Calculated properties

Gd3Zn2Si3 [Cmcm, no. 63]; PBE+U; heat of formation -0.59 eV per atom
WMoO5 [Amm2]; DFT-HSE06; computed E_g 0.00 eV
SiC [Imm2, no. 44]; SCAN; density of states N(E) averaged over approximately E_F ± 0.2 eV 0.179 states/eV per atom
ordered MoSe0.25Te1.75 [P3m1, no. 156], uniaxial [1-100] strain of +1%, laterally clamped; rev-vdW-DF2; effective mass of electrons 0.81 m_0
ordered Fe3Ge0.5Si0.5 [P4/mmm, no. 123], +2% biaxial (001) strain at constant perpendicular cell length; PW91; magnetization M 1.61 μ_B/atom
MgAg6Cl8 [Fm-3m]; GFN1-xTB (tight binding) (remark: doubtful); directional harmonic mean hole mass ⟨1/m_h*⟩⁻¹ 0.980 m_0
FeSb [Cmcm, no. 63]; DFT-PBEsol; longest Fe–X distance (X = first-shell neighbor) 2.598 Å
LuScTa2O8 [P2, no. 3]; MACE-MPA-0+D3(BJ) (machine-learned potential); B_0 154 GPa
Pb2CdCl6 [I4/mmm, no. 139]; DFT (LDA) (remark: doubtful); effective mass of electrons 0.26 m_0
ordered Ta0.5Nb0.5C [P-6m2, no. 187]; DFT-PBE (remark: without LO-TO splitting); top zone-centre optical mode 670 cm-1
K2ZnZrO4 [F-43m, no. 216], pressure: 3 GPa; DFT-PBE; cell volume per atom 21.4 Å³/atom
YSc2N3 [Immm, no. 71]; WC; heat of formation -1.95 eV per atom
Fe10Bi4As [R-3m, no. 166]; DFT-PBE; heat of formation 0.54 eV per atom
Pb2ZrNbO6 [P4/mmm, no. 123], uniaxial [100] strain of +2.4%, laterally clamped; DFT-PBEsol; ⟨d_NN⟩ 2.201 Å; shortest Pb–neighbor distance in the first coordination shell 2.893 Å; longest Pb–X distance (X = first-shell neighbor) 2.962 Å
Si2CN4 [Aea2], +3.6% biaxial strain in the (001) plane, other dimensions held; PBE+D3(BJ); effective mass of electrons 1.06 m_0
Y2Sc3N5 [R-3m, no. 166]; PET-OMAD-S (machine-learned potential); Voigt–Reuss–Hill shear modulus 144.4 GPa; Hill Young's modulus E_H 343.5 GPa; second-order elastic constant C11 374.1 GPa; second-order elastic constant C12 94.94 GPa; second-order elastic constant C13 84.61 GPa; second-order elastic constant C33 384.6 GPa
CdI2-type MgBr2 [P-3m1, no. 164]; PBE+rVV10L; second-order elastic constant C33 16.44 GPa; second-order elastic constant C44 3.38 GPa; ν_H 0.266
Hg3SnSe2Te2 [Pmmm, no. 47]; DFT-PBE; computed E_g 0.00 eV
ScNbSi2 [Pmn21, no. 31]; PET-MAD-S 1.6 (machine-learned potential) (remark: without LO-TO splitting); top zone-centre optical mode 427 cm-1
Mn2PBr [P3m1, no. 156], fixed Mn2PI cell; rev-vdW-DF2; ⟨v_F⟩ 1.672 10⁵ m/s; largest single-site spin moment (m_max) 3.592 μ_B
BaSr2Cl6 [P-6], -4.5% biaxial strain in the (0001) plane; HSE06@PBE; computed E_g 6.28 eV
Y2Sc5AlN8 [C222, no. 21]; PET-OMat-S (machine-learned potential); cell volume per atom 12.1 Å³/atom
ErNbO2 [R-3m, no. 166]; MACE-MPA-0 (machine-learned potential); second-order elastic constant C44 131.3 GPa; ν_H 0.317; polycrystalline longitudinal sound velocity 6.398 km s⁻¹; S-wave velocity of the polycrystalline material 3.309 km s⁻¹; Debye temperature Θ_D from the average sound velocity 478.1 K
cubic SrHfO3, pressure: 4.5 GPa; rSCAN; computed E_g 4.39 eV [observed: SrHfO3 (cubic perovskite, Pm-3m) at ambient pressure: band gap 6.1 eV]
SrGeMoO6 [P312, no. 149], -0.75% isotropic strain within the (11-20) plane; DFT-PBE (remark: doubtful); directional harmonic mean hole mass ⟨1/m_h*⟩⁻¹ 2.580 m_0
AuCu2AsSe3S [Cm, no. 8], uniaxial strain ε = +1.5% along [001]; DFT-PBE; a 8.101 Å; lattice constant b 7.962 Å; lattice parameter c 5.657 Å; density ρ 6.080 g/cm³; ⟨d_NN⟩ 2.374 Å; shortest S–neighbor distance in the first coordination shell 2.277 Å
LaMnZn2 [P4/mmm, no. 123], uniaxial strain ε = -1% along [100]; CHGNet 0.3.0 (machine-learned potential); cell volume per atom 20.1 Å³/atom
In2Ga3Sb5 [R3m]; DFT-PBEsol; density ρ 5.612 g/cm³; ⟨d_NN⟩ 2.692 Å; a 4.439 Å; lattice parameter c 54.48 Å; average nearest-neighbor distance at the 4-coordinate Sb site 2.722 Å
ordered MoS0.25Se1.75 [P3m1, no. 156]; rev-vdW-DF2 (remark: doubtful); effective mass of electrons 0.64 m_0
HgSO4 [F-43m]; r2SCAN+rVV10; heat of formation -0.93 eV per atom [observed: HgSO4 (orthorhombic, Pmn21): formation enthalpy -704.2 kJ/mol, or -1.216 eV/atom (298 K)]
Mn2CoNi [P4/mmm, no. 123]; DFT-PBE; density ρ 7.790 g/cm³; ⟨d_NN⟩ 2.498 Å; a 2.900 Å; average nearest-neighbor distance at the 14-coordinate Mn site 2.673 Å
Cs2CdZnO3 [Pc, no. 7]; DFT-PBEsol; shortest Cs–neighbor distance in the first coordination shell 2.774 Å; longest Cs–X distance (X = first-shell neighbor) 3.058 Å